WTaS$_3$Se in P3m1, No. 156; r²SCAN+D3(BJ); volume 19.3 Å³/atom